Simulation summary

Calculations on the In–Zr complex (In_Hf–Zr_Hf) in m-hafnium dioxide (charge +1, spin 1, about C1 symmetry, nucleus: Hf with 7 O at 2.07 to 2.19 Å, 3.71 Å from the atom with the most spin) with PBEsol on HSE06 geometries (remark: the isotropic part lacks core polarization) yield an isotropic component of the ¹⁷⁷Hf hyperfine tensor of -9.31 MHz and a ¹⁷⁷Hf anisotropic hyperfine parameter b (A∥ = a + 2b) of 0.26 MHz.